Simulation summary

| crystal | system | functional | remark | initial-state ΔBE(O 1s) vs. the O mean in the defect-free film [eV] | initial-state chemical shift of the O 1s XPS binding energy from the same atom's defect-free value [eV] |
|---|---|---|---|---|---|
| InGaZnO4 with an amorphous structure | O atom (bonded to 1 In, 2 Ga and 1 Zn; 3.80 Å from the defect) at an O vacancy holding one H (charge +1; as H on metal; the missing O was bonded to 1 In, 1 Ga and 1 Zn; nearest metals In at 1.9 Å, Ga at 2.3 Å, Zn at 2.4 Å, In at 2.8 Å and In at 3.4 Å) | DFT-r2SCAN | not checked against measurements; a learned potential made the glass; without the cell's charged background, about 0.2 eV higher per unit of positive charge; with the core hole its sign may differ | 0.09 | -0.09 |